DFT results

rev-vdW-DF2 predicts that the band of the Si-O stretch of OH bonded to Si (the lower in wavenumber of 2 such; one mode per cell) at the reacting site after the step Zn-O-H* + Hf(NMe2)4 → Zn-O-Hf(NMe2)3* + HNMe2 (earlier: ZnMe2 binds at O-H and loses Me as CH4, then H2O replaces the grafted group's Me with OH, releasing CH4) on alpha-cristobalite SiO2 (101) surface carrying 4.9 × 10¹⁴ single silanols/cm² (supercell cross-section 1.6 nm²) (remark: not checked against measurements; the product may have lower forms) has an infrared intensity (per cell, field normal to the surface) of 49 km/mol.